r2SCAN gives orthorhombic As₃Ga₅Se₃ (Pmm2) a net magnetic moment μ of 0.00 μ_B/atom.